| Crystal | Symmetry | System | Method | Remark | Result |
|---|---|---|---|---|---|
| orthorhombic Sb2Se3 | Pnma | interstitial W | r²SCAN+rVV10 | this charge state isn't settled | shortest W–Se separation, defect charge -4 2.58 Å |
| MgZn7Se8 | F-43m | W substituting for Zn (W_Zn), alloy with ordered site occupancy, 4b crystallographic site with 4 adjacent selenium atoms, 2.47 Å away on average | DD-RSH-CAM | - | shortest W–Se separation, defect charge +2 2.43 Å; distance of the W atom from the lattice site, charge +2 0.03 Å; shortest W–Se separation, defect charge +1 2.49 Å; distance of the W atom from the lattice site, charge +1 0.17 Å; shortest W–Se separation, defect charge 0 2.53 Å; distance of the W atom from the lattice site, charge 0 0.06 Å |